Computed values

* CrMn2P12 (C2/c): r2SCAN meta-GGA electronic part of the relative permittivity (ε_el) 21.65, lowest zone-center optical phonon frequency 151 cm-1, maximum zone-center phonon frequency with LO-TO splitting 532 cm-1
* Zr2VO5(PO4) (C2/m): r2SCAN meta-GGA (remark: without LO-TO splitting) top zone-centre optical mode 1189 cm-1
* NbO2Cl (niobium dioxide chloride) (Ama2): r2SCAN meta-GGA electronic part of the relative permittivity (ε_el) 4.13
* LuNiSi3 (Cmmm), element: Ni: PBEsol, harmonic 1D u_rms (Ni, 298 K, PBEsol) 0.065 Å
* antiperovskite Sc3InC (Pm-3m): r2SCAN meta-GGA LSPR quality factor −ε′/ε″ (λ = 633 nm) 0.00, R(633 nm) 42 %, variation of reflectance R with polarisation at 633 nm 0 points
* ZrBeP (P63/mmc): GGA-PBEsol direction-averaged CLTE (PBEsol, full QHA, T = 300 K) 10.8 10⁻⁶/K, fraction of the positive contribution to thermal expansion canceled by modes with negative Grüneisen parameters at 300 K (PBEsol) 0.0 %
* In2Te2S (Imm2): r2SCAN meta-GGA highest hole effective mass in any crystal direction 1.217 m_e, splitting between the top two valence bands at the VBM 0.01 eV, heavier-carrier mean m* 0.90 m_e
* LuBO3 (Cmcm): r2SCAN meta-GGA electronic part of the relative permittivity (ε_el) 3.21, lowest zone-center optical phonon frequency 47 cm-1, maximum zone-center phonon frequency with LO-TO splitting 1434 cm-1
* AlPO4 (aluminum phosphate) (C2221): r2SCAN+D4 enthalpy of formation -2.87 eV per atom; vs experiment: AlPO4 (phase not stated): formation enthalpy = -2.9949 eV/atom (single crystal, 298 K)
* AcB6 (Pm-3m): r2SCAN meta-GGA electrical resistivity due to phonon scattering at 300 K in the direction of highest conductivity, calculated with r²SCAN 5.25 uOhm cm, r2SCAN electrical resistivity anisotropy ratio (max/min) 1, phonon-limited resistivity at 77 K from the Ziman formula (r2SCAN) 0.60 uOhm cm, phonon-limited (1/ρ)(dρ/dT) at T = 300 K from r2SCAN 0.52 % per K, Drude relaxation time at 300 K (r2SCAN) 27.5 fs, ħω_p (r²SCAN) 5.82 eV
* RuGa2Sn (P42/mnm): r2SCAN meta-GGA enthalpy of formation -0.15 eV per atom
* Rb2Ni3Se4 (Fmmm): r2SCAN+rVV10 magnetization M 0.00 μB per atom